First-principles data

Formula & Symmetry & Theory & Result & expt. \\
\hline
AgAu3Br4 & P222 & vdW-DF-cx & mass density 8.21 g/cm3 & - \\
WC-type HfS & P-6m2 & r2SCAN & mass density 10.21 g/cm3; energy above the convex hull of competing phases -149 meV/atom; cohesive energy of the solid 6.35 eV/atom; DOS at E$_F$ 0.06 per eV per atom & - \\
KLiSiF6 & F-43m & r²SCAN+rVV10 & mass density 2.90 g/cm3; energy above the convex hull of competing phases 40 meV/atom; cohesive energy of the solid 4.81 eV/atom & - \\
rhombohedral KNa$_2$Ag$_3$P$_2$ & No. 166 & r2SCAN & mass density 4.22 g/cm3; energy above the convex hull of competing phases -4 meV/atom; cohesive energy of the solid 2.67 eV/atom & - \\
tetragonal Mn$_2$Pt$_4$P & No. 139 & r2SCAN & mass density 14.54 g/cm3; energy above the convex hull of competing phases 65 meV/atom; cohesive energy of the solid 5.26 eV/atom; DOS at E$_F$ 0.23 per eV per atom & - \\
tetragonal HfGeTe & No. 129 & r2SCAN & mass density 8.90 g/cm3; energy above the convex hull of competing phases -26 meV/atom; cohesive energy of the solid 4.96 eV/atom; DOS at E$_F$ 0.21 per eV per atom & density 9.88 g/cm³ (tetragonal, X-ray density) \\
Cs2MnBr6 & Fm-3m & r²SCAN+U+rVV10 & mass density 4.52 g/cm3; energy above the convex hull of competing phases 29 meV/atom & - \\
monoclinic V$_2$OBr$_4$ & No. 12 & r²SCAN+rVV10 & mass density 4.79 g/cm3; energy above the convex hull of competing phases 143 meV/atom; cohesive energy of the solid 4.05 eV/atom; DOS at E$_F$ 0.51 per eV per atom & - \\
rhombohedral InCrO$_3$ & No. 161 & r²SCAN+U & mass density 6.48 g/cm3 & - \\
trigonal Tc$_2$H & No. 162 & r2SCAN & mass density 10.80 g/cm3; energy above the convex hull of competing phases 17 meV/atom; cohesive energy of the solid 5.03 eV/atom; DOS at E$_F$ 0.50 per eV per atom & - \\
tetragonal LaAu$_2$Si$_2$ & No. 139 & r2SCAN & mass density 9.72 g/cm3; energy above the convex hull of competing phases 113 meV/atom; cohesive energy of the solid 4.59 eV/atom; DOS at E$_F$ 0.39 per eV per atom & - \\
orthorhombic potassium cadmium fluoride & No. 62 & r2SCAN & mass density 4.28 g/cm3; energy above the convex hull of competing phases -19 meV/atom; cohesive energy of the solid 3.62 eV/atom & - \\